Compound; Space group; System; measured; Functional; Remark; Formation enthalpy [eV/atom]
Hf₂OsIn; P4/mmm; -; -; DFT (LDA); -; -0.42
Hf₄Si₂CN; P3̄m1; -; -; SOGGA; -; -1.10
Ge₂AsP; Amm2; -; -; MS2; doubtful: it includes the strain energy of another functional's geometry; 0.06
Y6Al3O2; I4/mmm; -; -; SevenNet-l3i5 (machine-learned potential); -; -1.24
C₆H₆Cl₂N₂O; P1̄; -; -; rVV10; -; -0.27
Cu₅Pt₃; P4/mmm; -; -; DFT (LDA); doubtful: it includes the strain energy of another functional's geometry; -0.10
BaCaMn₄As₄; Pm; -; -; PET-OMat-S (machine-learned potential); not the ground state; -0.46
Be2CuAlTe4; I-42m; -; -; DFT-HSE06; -; -0.48
Na₄UO₅; I4/m; -; formation enthalpy -2457 kJ/mol (298.15 K); r2SCAN+D4; -; -2.55
Mn₂Ni₂PdCu; I4/mmm; I4/mmm order with 67% unlike pairs; -; DFT-PBEsol; -; 0.00
TaNbO5; P4/nmm; -; -; DFT-PBEsol; -; -2.79
TaCo₂; Fd3̄m; -; -; DFT-r2SCAN; doubtful: it includes the strain energy of another functional's geometry; -0.09
Rb₂GeSb₂; Ibam; -; -; rVV10; doubtful: it includes the strain energy of another functional's geometry; -0.31
SrPbF6; R-3; -; -; PBEsol+D3(BJ); doubtful: it includes the strain energy of another functional's geometry; -2.71
LaNi₂O₄; I4₁/a; -; -; DFT-HSE06; -; -1.98
Y₂Ru₃Cu; R3̄m; -; -; PET-MAD-S 1.6 (machine-learned potential); -; -0.28
MnFe₂Pt₂Ni; P4/mmm; -; -; DFT-r2SCAN; not the ground state; -0.32
NiAgGe₂; P2₁/m; -; -; DFT (LDA); doubtful: it includes the strain energy of another functional's geometry; 0.02
Ni6Al5Pb; Cmmm; -; -; DFT-PBEsol; -; -0.44
Zn₂HgS₂Te; Cm; -; -; WC; -; -0.54
ZrTi₅Ga₂O₂; Amm2; -; -; DFT-r2SCAN; -; -1.46
NiTaF₆; C2/m; -; -; rev-vdW-DF2; -; -2.65
Sc2CF2; R-3m; -; -; r2SCAN+D3(BJ); -; -2.73
Pu₂SOF₂; P4̄m2; -; -; DFT-PBEsol; -; -2.85
Cd₂ZnS₂Te; P3m1; -; -; r2SCAN+rVV10; doubtful: it includes the strain energy of another functional's geometry; -0.65
Ba2Pd3O5; Cmmm; -; -; DFT-HSE06; doubtful: it includes the strain energy of another functional's geometry; -1.44
CuRhNi₂Al₂; Amm2; -; -; DFT (LDA); doubtful: it includes the strain energy of another functional's geometry; -0.45
zinc-blende SnGe; -; -; -; AM05; doubtful: it includes the strain energy of another functional's geometry; 0.03
Co₃CuAl₂; Cm; -; -; DFT-PBEsol; -; -0.19
Ni₇AuIn₄; P6̄m2; -; -; DFT-r2SCAN; -; 0.02
PdAuCu3In; P3m1; -; -; DFT-PBEsol; -; -0.11
In₂TiN₃; Cmmm; -; -; DFT-HSE06; -; -0.17